Calculated properties

MgYCuP2 [P3m1], (11-20) surface, 4.0 Å film by DFT-r2SCAN → electron affinity 2.7 eV
Si2C3 [Cm, #8] by DFT-r2SCAN → avg. distance from Si to its 3 NNs 1.880 Å
CaRh2Ge2 [I4/mmm], (100) surface, 6.2 Å film by DFT-r2SCAN → work function 4.2 eV
SrZnGa2Sn [Imm2] by PBEsol+D3(BJ) → density of electronic states g(E) within roughly 0.2 eV on either side of the Fermi level 0.209 states/eV per atom
Be4Fe3RuSi4 [Imm2] by DFT-r2SCAN → formation energy from the elements -0.3 eV atom⁻¹
YNb2Ru3 (110) [P4/mmm, #123], 8.9 Å film by DFT-HSE06 → theoretical VBM–CBM gap 0.0 eV
MgSc2N (11-20) [P63/mmc, #194], 6.4 Å film by DFT-r2SCAN → surface energy 1.4 J/m^2
Ag3Cu2 [P4mm, #99], palladium on the copper site (site 4 of 4), 1 in 16 by DFT (LDA) → density of electronic states g(E) within roughly 0.4 eV on either side of the Fermi level 0.280 states/eV per atom